Calculated properties

We ran r2SCAN on an O atom (bonded to 1 In and 2 Ga; 3.00 Å from the defect) at an O vacancy holding one H (charge +1; as H on metal; the missing O was bonded to 1 In and 2 Ga; nearest metals Ga at 1.9 Å, In at 2.2 Å, Ga at 2.3 Å, Ga at 3.1 Å and Ga at 3.7 Å) in amorphous indium gallium oxide with an atomic In:Ga ratio of 1:2 (remark: such values missed their lab check; a learned potential made the glass) and found that its ¹⁷O NMR quadrupolar coupling parameter C_Q is 5.93 MHz and its electric field gradient asymmetry parameter is 0.62.
When an O atom (bonded to 3 In and 1 Zn at 2.10 to 2.43 Å) in amorphous In-Ga-Zn oxide (In:Ga:Zn = 2:1:3) (defect-free, quenched sample 7) is calculated with HSE06 on r2SCAN geometries (remark: such values missed their lab check; a learned potential made the glass; the sign means little, as η is near 1), the ¹⁷O NMR quadrupolar coupling parameter C_Q is 3.45 MHz.
We ran r2SCAN on an O atom (bonded to 1 In, 1 Ga and 2 Zn; 3.43 Å from the defect) at interstitial H (charge +1; as a hydroxyl; nearest metals Ga at 2.4 Å, In at 2.6 Å, Zn at 2.7 Å, Ga at 2.9 Å and Zn at 3.4 Å) in low-density amorphous InGaZnO4 (5.24 g/cm³) (remark: such values missed their lab check; a learned potential made the glass) and found that its ¹⁷O NMR quadrupolar coupling parameter C_Q is -3.37 MHz and its electric field gradient asymmetry parameter is 0.69.
When an O atom (bonded to 3 In and 1 Zn; 2.97 Å from the defect) at interstitial H (charge -1; as a hydroxyl; nearest metals Zn at 2.5 Å, Zn at 2.6 Å, In at 2.7 Å, In at 2.8 Å and In at 2.9 Å) in amorphous In-Zn oxide (In:Zn = 2:1) is calculated with HSE06 on r2SCAN geometries (remark: such values missed their lab check; a learned potential made the glass; metals trap two of the electrons, and in HSE06 such forms are almost never as stable as charge +1; includes a lasting rearrangement of the glass; the sign means little, as η is near 1), the ¹⁷O NMR quadrupolar coupling parameter C_Q is 1.57 MHz.
We ran LAK on r2SCAN geometries on an O atom (bonded to 2 In and 2 Ga; 3.36 Å from the defect) at interstitial H (charge -1; as a hydroxyl; nearest metals Ga at 2.6 Å, Ga at 2.6 Å, Ga at 2.7 Å, Ga at 2.8 Å and Ga at 3.0 Å) in amorphous In-Ga oxide (In:Ga = 1:5) (remark: such values missed their lab check; a learned potential made the glass; metals trap two of the electrons, and in HSE06 such forms are almost never as stable as charge +1; includes a lasting rearrangement of the glass) and found that its ¹⁷O NMR quadrupolar coupling parameter C_Q is 2.32 MHz.
When an O atom (bonded to 2 Ga and 1 Zn; 2.76 Å from the defect) at interstitial H (charge -1; as a hydroxyl; nearest metals Ga at 2.4 Å, Ga at 2.5 Å, Ga at 2.6 Å, Ga at 2.6 Å and Ga at 2.9 Å) in amorphous gallium zinc oxide with an atomic Ga:Zn ratio of 5:1 is calculated with LAK on r2SCAN geometries (remark: such values missed their lab check; a learned potential made the glass; metals trap two of the electrons; includes a lasting rearrangement of the glass), the ¹⁷O NMR quadrupolar coupling parameter C_Q is -3.46 MHz.
When an O atom (bonded to 1 In and 2 Ga; 2.82 Å from the defect) at an O vacancy holding one H (charge -1; as H on metal; the missing O was bonded to 3 Ga; nearest metals Ga at 1.5 Å, Ga at 2.1 Å, Ga at 2.4 Å, Ga at 3.7 Å and Ga at 3.8 Å) in amorphous In-Ga-Zn oxide (In:Ga:Zn = 1:4:1) is calculated with LAK on r2SCAN geometries (remark: such values missed their lab check; a learned potential made the glass; metals trap two of the electrons, and in HSE06 such forms are almost never as stable as charge +1), the ¹⁷O NMR quadrupolar coupling parameter C_Q is 4.88 MHz.
We ran HSE06 on r2SCAN geometries on an O atom (bonded to 1 In and 3 Ga; 3.66 Å from the defect) at interstitial H (charge -1; as a hydroxyl; nearest metals Ga at 2.3 Å, In at 2.4 Å, In at 2.5 Å, In at 2.7 Å and In at 2.8 Å) in amorphous indium gallium oxide with an atomic In:Ga ratio of 2:1 (remark: such values missed their lab check; a learned potential made the glass; it may ionize in a larger cell; metals trap two of the electrons, and in HSE06 such forms are almost never as stable as charge +1) and found that its ¹⁷O NMR quadrupolar coupling parameter C_Q is -1.65 MHz.
We ran HSE06 on r2SCAN geometries on an O atom (bonded to 3 Ga at 1.86 to 1.92 Å) (the lower in coupling of 2 such) in am-Ga2O3 (sample 6, generated by quenching, no defect introduced) (remark: such values missed their lab check; a learned potential made the glass) and found that its ¹⁷O NMR quadrupolar coupling parameter C_Q is 5.85 MHz.
We ran r2SCAN on an O atom (bonded to 2 In, 1 Ga and 1 Zn; 3.89 Å from the defect) at an O vacancy (charge +2; the missing O was bonded to 2 In, 1 Ga and 1 Zn; nearest metals Ga at 2.0 Å, In at 2.1 Å, Zn at 2.2 Å, In at 2.2 Å and In at 3.4 Å) in amorphous oxide with a metal composition of In:Ga:Zn = 3:2:1 (remark: such values missed their lab check; a learned potential made the glass) and found that its ¹⁷O NMR quadrupolar coupling parameter C_Q is -3.15 MHz and its electric field gradient asymmetry parameter is 0.60.
We ran HSE06 on r2SCAN geometries on an O atom (bonded to 1 In, 1 Ga and 1 Zn at 1.84 to 2.17 Å) in amorphous In-Ga-Zn oxide (In:Ga:Zn = 2:3:1) (defect-free, quenched sample 6) (remark: such values missed their lab check; a learned potential made the glass) and found that its ¹⁷O NMR quadrupolar coupling parameter C_Q is 4.98 MHz.
We ran r2SCAN on an O atom (bonded to 2 Ga and 1 Zn; 2.69 Å from the defect) at interstitial H (charge -1; as H on metal; nearest metals Zn at 1.7 Å, Ga at 1.8 Å, Zn at 3.1 Å, Zn at 3.2 Å and Ga at 3.2 Å) in amorphous Ga-Zn oxide (Ga:Zn = 1:1) (remark: such values missed their lab check; a learned potential made the glass; usually not the lowest form at this charge) and found that its ¹⁷O NMR quadrupolar coupling parameter C_Q is 4.43 MHz and its electric field gradient asymmetry parameter is 0.55.
We ran LAK on r2SCAN geometries on an O atom (bonded to 3 In and 1 Zn; 2.59 Å from the defect) at interstitial H (charge +1; as a hydroxyl; nearest metals Zn at 2.4 Å, Zn at 2.4 Å, In at 2.6 Å, Ga at 2.7 Å and In at 2.9 Å) in amorphous In-Ga-Zn oxide (In:Ga:Zn = 5:1:6) (remark: such values missed their lab check; a learned potential made the glass) and found that its ¹⁷O NMR quadrupolar coupling parameter C_Q is 1.98 MHz.
We ran r2SCAN on an O atom (bonded to 1 In and 3 Zn; 3.80 Å from the defect) at interstitial H (charge -1; as a hydroxyl; nearest metals Zn at 2.4 Å, In at 2.5 Å, Zn at 2.6 Å, In at 2.7 Å and Zn at 2.7 Å) in amorphous indium zinc oxide with an atomic In:Zn ratio of 1:2 (remark: such values missed their lab check; a learned potential made the glass; it may ionize in a larger cell; metals trap two of the electrons, and in HSE06 such forms are almost never as stable as charge +1) and found that its ¹⁷O NMR quadrupolar coupling parameter C_Q is 1.36 MHz and its electric field gradient asymmetry parameter is 0.86.
We ran HSE06 on r2SCAN geometries on an O atom (bonded to 2 Ga and 1 Zn; 3.07 Å from the defect) at interstitial H (charge +1; as a hydroxyl; nearest metals Ga at 2.4 Å, Ga at 2.6 Å, Zn at 2.6 Å, Ga at 2.6 Å and Zn at 3.2 Å) in amorphous gallium zinc oxide with an atomic Ga:Zn ratio of 2:1 (remark: such values missed their lab check; a learned potential made the glass) and found that its ¹⁷O NMR quadrupolar coupling parameter C_Q is 5.75 MHz.
We ran r2SCAN on an O atom (bonded to 1 In, 1 Ga and 2 Zn at 1.81 to 2.48 Å) in amorphous oxide with a metal composition of In:Ga:Zn = 1:3:2 (sample 8, generated by quenching, no defect introduced) (remark: such values missed their lab check; a learned potential made the glass) and found that its ¹⁷O NMR quadrupolar coupling parameter C_Q is -2.51 MHz and its electric field gradient asymmetry parameter is 0.60.